Calculated properties

P4/mmm CoPt(101) on P212121 GeF2(101) by r²SCAN+rVV10 => shortest distance across 2.16 Å, interface dipole 0.844 eV
Sc5Si3(10-10) [P6_3/mcm]/Sc2O3(110) [Ia-3] stack by r²SCAN+rVV10 => shortest distance across 2.05 Å, interface dipole 1.28 eV